Simulation summary

According to PET-OMat-S+D3(BJ) (machine-learned potential), Cd4STeSe2 in No. 6 has a Voigt–Reuss–Hill shear modulus of 13.99 GPa, an E_Hill of 38.32 GPa, a highest phonon frequency at q = 0 for the cell used in the calculation of 260.5 cm^-1, a mixing energy relative to Cd4SSe3 and Cd4STe3 in the Pmm2 structure of 5.722 meV atom⁻¹, a Poisson's ratio (Hill) of 0.369 and a polycrystalline longitudinal sound velocity of 3.514 km/s.

At the PBE level, Ga4SbAs3 in No. 215 shows a Voigt–Reuss–Hill shear modulus of 35.48 GPa, an E_Hill of 87.61 GPa and a mixing energy relative to GaSb and GaAs in the F-43m structure of 24.57 meV atom⁻¹.